Compound  Symmetry  Functional  Result
Cs2Sr(N3)4  Cmcm  r2SCAN shifted to the HSE06 gap  absorption threshold for vertical transitions at α = 1 μm⁻¹ 5.35 eV; theoretical absorption threshold measured from the band-gap energy 0.14 eV; absorption threshold for vertical transitions at α = 10 μm⁻¹ 5.56 eV; absorption coefficient at 589 nm from direct transitions 0.00 per μm; theoretical maximum power conversion efficiency of a 0.5 μm thick solar cell from direct absorption 0.0 %
LaHf2Pd9  P4/mmm  DFT (r2SCAN)  elastic constant C11 247 GPa; elastic constant C12 119 GPa; elastic constant C13 119 GPa; elastic constant C33 240 GPa; elastic constant C44 79.1 GPa; elastic constant C66 87.5 GPa
Ca2LaPd9  R-3m  DFT (r2SCAN)  Re(ε) at 633 nm -5.0; imaginary relative permittivity (2nk) at 633 nm 21
Rb2SF6  Fm-3m  DFT (r2SCAN)  ΔHf -2.23 eV/atom